AmReH9 [P6_3/mmc] by r²SCAN => electrons per atom (filled shells, Am 6d) 1.4, band centre from the valence band top (filled shells, Am 6d) -5.81 eV, electrons per atom (filled shells, Am 5f) 6.9, band centre from the valence band top (filled shells, Am 5f) -0.42 eV, electrons per atom (filled shells, Re 5d) 5.9, band centre from the valence band top (filled shells, Re 5d) -5.36 eV